Q: What does DD-r²SCAN give for a N-vacancy complex (N_{Si}–V_{Si}) in Si (lowest-energy configuration for each charge state) (remark: the spin is unsure)?
A: The relaxation volume (charge -1, Fermi level at the valence band top) is -40.1 Å³, the relaxation volume (charge -1, Fermi level at the conduction band bottom) is -37.4 Å³, the slope of the formation energy with tensile biaxial strain in the (001) plane (charge -1, Fermi level at the valence band top, minimum over orientations) is 219 meV/%, the slope of the formation energy with tensile biaxial strain in the (001) plane (charge -1, Fermi level at the valence band top, maximum over orientations) is 361 meV/%, the slope of the formation energy with tensile strain under uniaxial stress along [110] (charge -1, Fermi level at the valence band top, minimum over orientations) is 41 meV/% and the slope of the formation energy with tensile strain under uniaxial stress along [110] (charge -1, Fermi level at the valence band top, maximum over orientations) is 297 meV/%.

Q: What does r²SCAN+rVV10 give for a gain peak (mostly the N-H stretch of hydrogen-bonded NH bonded to Hf and Si) in the infrared difference spectrum (after less before, reacting groups only, field normal to the surface, 20 cm-1 line width) of the step N-H* + HfCp(NMe2)3 → N-Hf(C5H5)(NMe2)2* + HNMe2 on β-Si₃N₄(0001) with 6.0 NH₂/nm² and 6.0 NH/nm² (in-plane cell area of 1.5 nm²) (remark: not checked against measurements; the product may have lower forms)?
A: The infrared intensity gained (per cell, as that of one line of the same height) is 42 km/mol.

Task: estimate the transition-state theory on HSE06-D3(BJ)//r²SCAN+rVV10 result for the reaction O-AlCl2* + H2O → O-AlCl(OH)* + HCl (co-reactant's ligand exchange; following O-H* + AlCl3 → O-AlCl2* + HCl; the grafted Al is bonded to one O and one OH of the surface) on non-crystalline InGaZnO₄ with 6.9 surface OH per nm² (A = 1.16 nm² per surface cell) (remark: r2SCAN+rVV10 missed its lab check on barriers; a higher saddle may lie on the way; one patch of a glass that a learned potential made; the barrier may be largely the molecule's release from another site; the products lie above the transition state).
Answer: log10 of the rate of crossing the barrier in s⁻¹ (from the gas at 1 Torr, per free site, 100 °C) 0.6, log10 of the rate of crossing the barrier in s⁻¹ (from the gas at 1 Torr, per free site, 200 °C) 0.9, log10 of the rate of crossing the barrier in s⁻¹ (from the gas at 1 Torr, per free site, 300 °C) 1.0, log10 of the rate of crossing the barrier in s⁻¹ (from the gas at 1 Torr, per free site, 400 °C) 1.1, log10 of the rate constant of crossing the barrier in s⁻¹ (from the adsorbed state, 100 °C) 1.3 and log10 of the rate constant of crossing the barrier in s⁻¹ (from the adsorbed state, 200 °C) 3.6

Q: What does DFT (PBEsol) give for the 180° polarization domain wall on (10-10) in wurtzite-structure CuI (zigzag IDB*, -3% biaxial strain in the c-plane) (remark: not checked against measurements; sensitive to the k-mesh; a lower form on the path isn't counted)?
A: The wall energy is -122.3 mJ/m².

Task: estimate the ωB97M-V/SMD//B3LYP-D4 result for the intermediate state in Si-O bond cleavage by F⁻(aq) in SiO₂ modeled as the cluster Si(OSiH₃)₂(OH)-OH (3 further explicit waters, etchant at 1 mol/L, associative path; at this point: adduct).
Answer: Si-O Wiberg bond order (bond to the leaving group) 0.68, intrinsic atomic orbital charge on the central Si 1.90 e, intrinsic atomic orbital charge on the leaving O -0.88 e and Si-F Wiberg bond order (new bond) 0.46

Q: What does PBEsol ΔSCF on r²SCAN+rVV10 geometries give for a surface Hf atom (bonded to 6 O, and to O of the adsorbate; 1.8 Å below the adsorbate-free surface's top heavy atom) beside intact adsorbed acetic acid on hydroxylated monoclinic HfO2(-111), with 2.3 terminal OH and 2.3 bridging OH per nm² (coverage 0.76 per nm²) (remark: its lab check passed, but had no case like this; at best metastable, as a reacted form is lower; less sure for a transition metal in a compound)?
A: The core-level Hf 4f7/2 binding-energy shift (relative to the substrate's own line) is 0.19 eV.

Q: What does PBEsol at r²SCAN's lattice give for H in an interstitial position (Hᵢ) in α-Al₂O₃ [R-3c, #167] (charge state +1, C1 symmetry)?
A: The bond length H-O (at the defect) is 1.025 Å and the distance H···O (to the nearest acceptor that the defect's H faces) is 1.657 Å.

Task: estimate the PBEsol ΔSCF on r²SCAN+rVV10 geometries result for a Si atom (bonded to N and 3 C) of intact adsorbed SiMe3(NMe2) on pristine GaAs (110) facet (0.74 nm⁻² coverage) (remark: not checked against measurements).
Answer: core-level Si 2p3/2 binding-energy shift (relative to Si bonded to N and 3 C in gaseous SiMe3(NMe2)) 0.34 eV